formula, system, theory, remark, result
amorphous HfO2 with 6.7 OH per nm², "reaction O-H* + HfCl4 → O-HfCl3* + HCl at a full inhibitor layer of acetic acid (bound by AcOH + OH* → C2H3O2* + H2O; 6.7 per nm²), less one molecule per cell,, 1.19 nm² cell, gas at 10 Pa", transition-state theory on HSE06-D3(BJ)//r2SCAN+rVV10, "not checked against measurements; from a constrained structure, not a true saddle; one patch of a glass that a learned potential made; with estimated vibrations", "Arrhenius E_a of the reaction from the adsorbed state at 250 °C 1.77 eV; base-10 logarithm of the unimolecular rate constant from the adsorbed state in s⁻¹ at 250 °C -3.9; base-10 logarithm of the reactive sticking coefficient, 250 °C -5.0"
"β-Si3N4(0001) with 6.0 OH and 6.0 NH per nm², carrying the product of O-H* + MoCl5 → O-MoCl4* + HCl", "reaction MoCl4* + H2 → MoHCl3* + HCl, 1.50 nm² supercell, gas pressure 10 Pa", transition-state theory on optB88-vdW//r2SCAN+rVV10, not checked against measurements; the precursor's own reaction is doubtful; the slab has a lower form, "Arrhenius E_a of the reaction from the adsorbed state at 250 °C 1.04 eV; base-10 logarithm of the unimolecular rate constant from the adsorbed state in s⁻¹ at 250 °C -1.5; log10(k_−1/s⁻¹) for the reverse step at 250 °C 8.6; Arrhenius activation energy for desorption of the gaseous product at 250 °C 0.30 eV; log10 of the rate coefficient for desorption of the gaseous product in s⁻¹ at 250 °C 12.0; base-10 logarithm of the reactive sticking coefficient, 250 °C -13.6"
"methylated amorphous SiO2 (a model of SiOCH), with 2.8 Si-CH3 and 1.4 OH per nm²", "reaction OH* + toluidine → C7H8N* + H2O (toluidine = p-toluidine), 1.45 nm² cell, gas at 10 Pa", transition-state theory on ωB97M-V//r2SCAN+rVV10, r2SCAN+rVV10 missed its lab check on sticking probabilities; one patch of a glass that a learned potential made; the slab may have a lower form, "Arrhenius E_a of the reaction from the adsorbed state at 250 °C 1.90 eV; base-10 logarithm of the unimolecular rate constant from the adsorbed state in s⁻¹ at 250 °C -6.3; log10(k_−1/s⁻¹) for the reverse step at 250 °C 0.0; base-10 logarithm of the reactive sticking coefficient, 250 °C -15.1"
bare (100) face of TiN, "reaction [C2H3O2]* + MoCp2H2 → H* + [C2H3O2]MoH(C5H5)2* (MoCp2H2 = bis(cyclopentadienyl)dihydridomolybdenum) at a full inhibitor layer of acetic acid (bound by AcOH → C2H3O2* + ½ H2; 5.6 per nm²), less one molecule per cell,, 1.78 nm² supercell, gas pressure 10 Pa", transition-state theory on optB88-vdW//r2SCAN+rVV10, "not checked against measurements; from a constrained structure, not a true saddle; the constraint may raise the top; with estimated vibrations", "Arrhenius E_a of the reaction from the adsorbed state at 250 °C 3.45 eV; base-10 logarithm of the unimolecular rate constant from the adsorbed state in s⁻¹ at 250 °C -20.9; log₁₀ of the forward reaction rate per surface site (s⁻¹) at 250 °C, back reaction ignored -22.2"
amorphous MoO3 with 4.1 OH per nm² (a model of molybdenum's native oxide), "reaction OH* + aniline → NHPh* + H2O, 1.46 nm² cell, gas at 10 Pa", transition-state theory on HSE06-D3(BJ)//r2SCAN+rVV10, r2SCAN+rVV10 missed its lab check on sticking probabilities; an electron probably moves on adsorption; an upper limit; one patch of a glass that a learned potential made; the adsorbed molecule is an ion; with estimated vibrations, Arrhenius E_a of the reaction from the adsorbed state at 250 °C 1.68 eV; base-10 logarithm of the unimolecular rate constant from the adsorbed state in s⁻¹ at 250 °C -4.4
clean Pt(111), "reaction Ru(tmm)(CO)3 → C7H5O3Ru* + H* (by C-H scission; Ru(tmm)(CO)3 = tricarbonyl(trimethylenemethane)ruthenium) at a full inhibitor layer of ethanol (bound by EtOH → C2H5O* + ½ H2; 4.2 per nm²), less one molecule per cell,, 1.67 nm² supercell, gas pressure 10 Pa", transition-state theory on rev-vdW-DF2//r2SCAN+rVV10, not checked against measurements; with estimated vibrations, "Arrhenius E_a of the reaction from the adsorbed state at 250 °C 1.17 eV; base-10 logarithm of the unimolecular rate constant from the adsorbed state in s⁻¹ at 250 °C 0.5; log10(k_−1/s⁻¹) for the reverse step at 250 °C 7.7; base-10 logarithm of the reactive sticking coefficient, 250 °C -12.7"
clean Cu(111), "reaction RuO4 → RuO3* + O* at a full inhibitor layer of butylphosphonic acid (bound by BuPO3H2 → PC4H10O3* + ½ H2; 5.4 per nm²), less one molecule per cell,, 1.48 nm² supercell, gas pressure 10 Pa", transition-state theory on rev-vdW-DF2//r2SCAN+rVV10, "not checked against measurements; from a constrained structure, not a true saddle; the adsorbed precursor is ionized, so this holds only at about one per cell; the inhibitors move aside, over an unknown barrier; the reference layer relaxed to a lower form; the top may be a constrained point on the way into the layer; with estimated vibrations", "Arrhenius E_a of the reaction from the adsorbed state at 250 °C 0.85 eV; base-10 logarithm of the unimolecular rate constant from the adsorbed state in s⁻¹ at 250 °C 3.9; log₁₀ of the forward reaction rate per surface site (s⁻¹) at 250 °C, back reaction ignored -2.3"
clean Ru(0001), "reaction MoCl5 → MoCl5* (between the inhibitors) at a full inhibitor layer of butanethiol (bound by BuSH → C4H9S* + ½ H2; 5.7 per nm²), less one molecule per cell,, 1.57 nm² supercell, gas pressure 10 Pa", transition-state theory on r2SCAN+rVV10, "not checked against measurements; from a constrained structure, not a true saddle; the adsorbed precursor is ionized, so this holds only at about one per cell; the inhibitors move aside, over an unknown barrier; the top may be a constrained point on the way into the layer; with estimated vibrations", "Arrhenius E_a of the reaction from the adsorbed state at 400 °C 0.40 eV; log10 A (s⁻¹), reaction from the adsorbed state, 400 °C 12.2; base-10 logarithm of the unimolecular rate constant from the adsorbed state in s⁻¹ at 400 °C 9.2"
AlN(0001) surface terminated by NH2 on three quarters of the top Al and by NH3 on the remaining quarter, "reaction Ru(dmbd)(CO)3 → Ru(dmbd)(CO)2* + CO (Ru(dmbd)(CO)3 = tricarbonyl(2,3-dimethylbutadiene)ruthenium), 1.00 nm² supercell, gas pressure 10 Pa", transition-state theory on optB88-vdW//r2SCAN+rVV10, r2SCAN+rVV10 missed its lab check on sticking probabilities; a lower path may exist; the polar slab has an unscreened field; the saddle may be that of another motion, "Arrhenius E_a of the reaction from the adsorbed state at 250 °C 1.74 eV; base-10 logarithm of the unimolecular rate constant from the adsorbed state in s⁻¹ at 250 °C -2.6; log10(k_−1/s⁻¹) for the reverse step at 250 °C 7.4; base-10 logarithm of the reactive sticking coefficient, 250 °C -13.8"
clean Co(0001), "reaction Ru(tmm)(CO)3 → Ru(tmm)(CO)2* + CO* (Ru(tmm)(CO)3 = tricarbonyl(trimethylenemethane)ruthenium) at a full inhibitor layer of acetylacetone (enol) (bound by Hacac → C5H7O2* + ½ H2; 2.7 per nm²), 1.47 nm² supercell, gas pressure 10 Pa", transition-state theory on rev-vdW-DF2//r2SCAN+rVV10, "not checked against measurements; from a constrained structure, not a true saddle; the inhibitors move aside, over an unknown barrier; with estimated vibrations", "Arrhenius E_a of the reaction from the adsorbed state at 250 °C 1.73 eV; base-10 logarithm of the unimolecular rate constant from the adsorbed state in s⁻¹ at 250 °C -4.2; log10(k_−1/s⁻¹) for the reverse step at 250 °C -0.8; log₁₀ of the forward reaction rate per surface site (s⁻¹) at 250 °C, back reaction ignored -14.5"
a-Al2O3 with a surface OH coverage of 7.2 per nm², "reaction O-H* + MoOCl4 → O-MoOCl3* + HCl, 1.11 nm² supercell, gas pressure 10 Pa", transition-state theory on r2SCAN+rVV10, this method missed its lab check on sticking probabilities; includes a surface proton's move; one patch of a glass that a learned potential made; other bonds change too; the slab has a lower form, "Arrhenius E_a of the reaction from the adsorbed state at 250 °C 0.22 eV; log10 A (s⁻¹), reaction from the adsorbed state, 250 °C 13.1; base-10 logarithm of the unimolecular rate constant from the adsorbed state in s⁻¹ at 250 °C 11.0"
clean W(110), "reaction MoCl5 → MoCl4* + Cl* at a full inhibitor layer of methanesulfonic acid (bound by MeSO3H → CH3SO3* + ½ H2; 6.1 per nm²), less one molecule per cell,, 1.48 nm² supercell, gas pressure 10 Pa", transition-state theory on optB88-vdW//r2SCAN+rVV10, "not checked against measurements; from a constrained structure, not a true saddle; the inhibitors move aside, over an unknown barrier; with estimated vibrations", "Arrhenius E_a of the reaction from the adsorbed state at 400 °C 2.48 eV; base-10 logarithm of the unimolecular rate constant from the adsorbed state in s⁻¹ at 400 °C -5.4; log10(k_−1/s⁻¹) for the reverse step at 400 °C -3.0; log₁₀ of the forward reaction rate per surface site (s⁻¹) at 400 °C, back reaction ignored -5.4"
a-Ta2O5 with a surface OH coverage of 4.7 per nm², "reaction C4H12NOSi* + H2 → C4H13NOSi + H* at a full inhibitor layer of bis(dimethylamino)dimethylsilane (bound by SiMe2(NMe2)2 + H* → SiC4H12N* + C2H7N; 3.1 per nm²), 1.27 nm² supercell, gas pressure 10 Pa", transition-state theory on optB88-vdW//r2SCAN+rVV10, r2SCAN+rVV10 missed its lab check on layers' densities and losses; an unconfirmed saddle; one patch of a glass that a learned potential made; the slab has a lower form; with estimated vibrations, "Arrhenius E_a of the reaction from the adsorbed state at 250 °C 1.75 eV; base-10 logarithm of the unimolecular rate constant from the adsorbed state in s⁻¹ at 250 °C -6.6; log10(k_−1/s⁻¹) for the reverse step at 250 °C 11.7; base-10 logarithm of the reactive sticking coefficient, 250 °C -20.3"
"Si(100)-(2×1) with two H per dimer, one on each dimer atom", "reaction [C4H9O3P]H* + HfCl4 → [C4H9O3P]HfCl3* + HCl at a full inhibitor layer of butylphosphonic acid (bound by BuPO3H2 + H* → PC4H10O3* + H2; 5.1 per nm²), less one molecule per cell,, 1.18 nm² supercell, gas pressure 10 Pa", transition-state theory on optB88-vdW//r2SCAN+rVV10, "not checked against measurements; from a constrained structure, not a true saddle; the products lie above the transition state; with estimated vibrations", "Arrhenius E_a of the reaction from the adsorbed state at 250 °C 1.09 eV; base-10 logarithm of the unimolecular rate constant from the adsorbed state in s⁻¹ at 250 °C 2.6; base-10 logarithm of the reactive sticking coefficient, 250 °C -4.7"
native copper oxide modeled as Cu2O(100) with 5.6 bridging OH nm⁻², "reaction O-H* + Hf(NMe2)4 → O-Hf(NMe2)3* + HNMe2 (Hf(NMe2)4 = tetrakis(dimethylamido)hafnium) at a full inhibitor layer of acetylacetone (enol) (bound by Hacac + OH* → C5H7O2* + H2O; 2.8 per nm²), 1.43 nm² supercell, gas pressure 10 Pa", transition-state theory on HSE06-D3(BJ)//r2SCAN+rVV10, not checked against measurements; with estimated vibrations, "Arrhenius E_a of the reaction from the adsorbed state at 250 °C 2.50 eV; base-10 logarithm of the unimolecular rate constant from the adsorbed state in s⁻¹ at 250 °C -14.2; log10(k_−1/s⁻¹) for the reverse step at 250 °C 6.3; base-10 logarithm of the reactive sticking coefficient, 250 °C -28.1"